DFT results

CuPd5Te8 (space group F-43m, no. 216) was studied in r2SCAN+rVV10, where its electron occupation of the 3d subshell per copper atom equals 9.7, its band center ε_3d − EF of occupied Cu states equals -3.02 eV, its electron occupation of the 4d subshell per palladium atom equals 9.2, its band center ε_4d − EF of occupied Pd states equals -3.79 eV, its electron occupation of the 5s subshell per tellurium atom equals 1.8 and its band center ε_5s − EF of occupied Te states equals -11.85 eV.